## Ba3MgIrO6 in R-3c
r2SCAN shifted to the HSE06 gap results
ordinary-ray index of refraction at a wavelength of 589 nm: 1.84
real part of the refractive index for E ∥ c at 589 nm: 0.27

## TbErCl6 in C2
r2SCAN+rVV10 shifted to the HSE06 gap results
refractive index at 589 nm normal to the ab plane: 1.74
a-axis refractive index at 589 nm: 1.77
index of refraction for b-polarized light (589 nm): 1.77

## Bi4 Cs1 F13 in I-4
r2SCAN shifted to the HSE06 gap results
ordinary-ray index of refraction at a wavelength of 589 nm: 1.76
real part of the refractive index for E ∥ c at 589 nm: 1.75

## KYTeS in R3m
r2SCAN+rVV10 shifted to the HSE06 gap results
ordinary-ray index of refraction at a wavelength of 589 nm: 2.67
real part of the refractive index for E ∥ c at 589 nm: 2.41

## Ag1 F6 Ir1 in I-4m2
r2SCAN shifted to the HSE06 gap results
ordinary-ray index of refraction at a wavelength of 589 nm: 1.83
real part of the refractive index for E ∥ c at 589 nm: 1.87

## Cs2 Mo3 O12 Th1 in Pnnm
r2SCAN shifted to the HSE06 gap results
a-axis refractive index at 589 nm: 1.90
index of refraction for b-polarized light (589 nm): 1.91
real part of the refractive index for E ∥ c at 589 nm: 1.91

## Al1 Ba3 P3 in P21/c
r2SCAN+rVV10 shifted to the HSE06 gap results
refractive index (589 nm, 29° from c): 3.27
index of refraction at 39° to the a-axis for a wavelength of 589 nm: 3.59
index of refraction for b-polarized light (589 nm): 3.85

## C12H11ClN4O in P-1
r2SCAN+rVV10 shifted to the HSE06 gap results
n(589 nm) at 29° from the b axis: 1.67
refractive index (589 nm, 31° from c): 1.89
index of refraction at 48° to the a-axis for a wavelength of 589 nm: 2.15